Calculated properties

DFT-HSE06 predicts that a neutral In-on-Bi antisite (site 1 of 2) in Ni2InBi (space group P-6m2) (36-atom cell, from the pure elements) (remark: doubtful: it includes the strain energy of another functional's geometry) has an E_form of -0.22 eV.

DFT-PBEsol predicts that Cd_Cu (q = 0) in Cu2CdGeS2Te2 (space group Fmm2) (32-atom host supercell, chemical potentials taken from the elemental phases) has an E_form of 0.21 eV.

DFT-r2SCAN predicts that a neutral Pb vacancy (site 4 of 4) in Pb4SnSe4Te (space group Cm) (30-atom cell, from the pure elements) has an E_form of 1.79 eV.

TM gives v_Te (q = 0) (site 2 of 2) in TlAsTe2 (space group R3m) (28-atom host supercell, chemical potentials taken from the elemental phases) (remark: doubtful: it includes the strain energy of another functional's geometry) an E_form of 1.83 eV.

DFT-PBEsol gives a neutral Ti vacancy in TiTaRuCo5 (space group Pmm2) (32-atom cell, from the pure elements) (remark: doubtful: the cells may be in different spin or electronic states, so their differences needn't come from the stated change) an E_form of 4.52 eV.

DFT-PBEsol gives a neutral In vacancy (site 1 of 3) in In5Sn2 (space group C2/m) (28-atom cell, In-rich) an E_form of 0.32 eV.

DFT-PBEsol gives a neutral La vacancy (site 2 of 2) in CaLa3Se4 (space group Cmmm) (32-atom cell, from the pure elements) an E_form of 2.38 eV.

DFT (LDA) gives v_Mo (q = 0) in Sc3MoN4 (space group P2/c) (32-atom host supercell, chemical potentials taken from the elemental phases) (remark: doubtful: it includes the strain energy of another functional's geometry) an E_form of 4.04 eV.

PET-OMat-S (machine-learned potential) predicts that K_In (q = 0) (site 2 of 2) in CsKIn2I4 (space group P2/m) (32-atom host supercell, chemical potentials taken from the elemental phases) has an E_form of -2.06 eV.

SG4 gives H_i (q = 0) in Ba3Mg2Al7 (space group C2/m) (36-atom host supercell, chemical potentials taken from the elemental phases) (remark: doubtful: it includes the strain energy of another functional's geometry) an E_form of 0.03 eV.

DFT-PBEsol gives Lu_i (q = 0) in LuScTa2O8 (space group C2) (24-atom host supercell, chemical potentials taken from the elemental phases) an E_form of 2.99 eV.

BEEF-vdW predicts that Se_Cd (q = 0) (site 1 of 2) in Cd3SnSe4 (space group P4/mmm) (32-atom host supercell, chemical potentials taken from the elemental phases) (remark: doubtful: it includes the strain energy of another functional's geometry) has an E_form of 1.90 eV.

DFT-HSE06 predicts that B_As (q = 0) (site 2 of 6) in GaBAs2 (space group P3m1) (48-atom host supercell, chemical potentials taken from the elemental phases) (remark: doubtful: it includes the strain energy of another functional's geometry) has an E_form of 3.50 eV.

OFR2 predicts that Ti_Nb (q = 0) in TiNb2Zn6 (space group P6/mmm) (27-atom host supercell, chemical potentials taken from the elemental phases) (remark: doubtful: it includes the strain energy of another functional's geometry) has an E_form of -0.46 eV.

DFT-r2SCAN gives v_Li (q = 0) (next to 3 Sb) in Li6AsSb (space group P-6m2) (24-atom host supercell, chemical potentials taken from the elemental phases) (remark: doubtful: it includes the strain energy of another functional's geometry) an E_form of 1.61 eV.

MACE-MPA-0+D3(BJ) (machine-learned potential) gives v_P (q = 0) (site 4 of 7) in In3Ga5P7As (space group Cm) (32-atom host supercell, chemical potentials taken from the elemental phases) an E_form of 2.53 eV.

DFT-r2SCAN predicts that v_Ca (q = 0) in CaLaAsSe (space group R3m) (28-atom host supercell, chemical potentials taken from the elemental phases) has an E_form of 5.76 eV.

r2SCAN+rVV10 gives a neutral Ag vacancy in Ru6IrAg (space group P4/mmm) (32-atom cell, from the pure elements) an E_form of 1.47 eV.

optB88-vdW predicts that Pt_Sc (q = 0) (4-fold site) in Sc6PtSe2 (space group P-62m) (27-atom host supercell, chemical potentials taken from the elemental phases) (remark: doubtful: it includes the strain energy of another functional's geometry) has an E_form of -1.00 eV.

DFT-PBEsol predicts that Ir_La (q = 0) in LaIrGe2Si (space group I4mm) (25-atom host supercell, chemical potentials taken from the elemental phases) has an E_form of 5.18 eV.

DFT-PBEsol gives In_Sb (q = 0) in Pd6InSb (space group P4/mmm) (32-atom host supercell, chemical potentials taken from the elemental phases) an E_form of 0.13 eV.

vdW-DF2 predicts that a neutral Rb vacancy (6-fold site) in Rb4CaBr6 (space group R-3c) (44-atom cell, from the pure elements) (remark: doubtful: it includes the strain energy of another functional's geometry) has an E_form of 4.55 eV.

DFT-HSE06 predicts that v_C (q = 0) (site 4 of 7) in Sn2Si6C7Ge (space group Cm) (32-atom host supercell, chemical potentials taken from the elemental phases) (remark: doubtful: it includes the strain energy of another functional's geometry) has an E_form of 1.00 eV.

DFT-PBEsol gives v_As (q = 0) (site 6 of 8) in GaAl3As4 (space group R3m) (48-atom host supercell, chemical potentials taken from the elemental phases) an E_form of 3.84 eV.

r2SCAN+D3(BJ)-ATM predicts that a neutral Al vacancy (site 4 of 8) in Al8PAs5Sb2 (space group Cm) (32-atom cell, from the pure elements) (remark: doubtful) has an E_form of 3.51 eV.

DFT (LDA) predicts that Ni_Si (q = 0) in orthorhombic TiNiSi (space group Pnma) (24-atom host supercell, chemical potentials taken from the elemental phases) (remark: doubtful: it includes the strain energy of another functional's geometry) has an E_form of 2.38 eV.

PET-OMAD-S (machine-learned potential) predicts that a neutral As-on-Sb antisite in K2Hg2AsSb (space group P3m1) (24-atom cell, from the pure elements) has an E_form of -0.03 eV.

DFT-HSE06 gives a neutral Hf vacancy (next to 6 C) in Hf3Zr3C4N2 (space group P-3m1) (36-atom cell, from the pure elements) (remark: doubtful: it includes the strain energy of another functional's geometry) an E_form of 8.68 eV.

DFT-HSE06 gives v_Te (q = 0) (site 2 of 6) in MgCd2Zn3Te6 (space group Pm) (24-atom host supercell, chemical potentials taken from the elemental phases) an E_form of 3.32 eV.

DFT-PBEsol predicts that v_Ge (q = 0) in Ba2ZrGeO6 (space group Fm-3m) (40-atom host supercell, chemical potentials taken from the elemental phases) has an E_form of 11.42 eV.

PET-OMAD-S (machine-learned potential) gives a neutral Ar interstitial in Zr2Ti2GeSi (space group P4mm) (24-atom cell, from the pure elements) an E_form of 6.16 eV.

PET-OMat-S (machine-learned potential) predicts that v_Ru (q = 0) in La2RuFeSi4 (space group Amm2) (32-atom host supercell, chemical potentials taken from the elemental phases) has an E_form of 2.00 eV.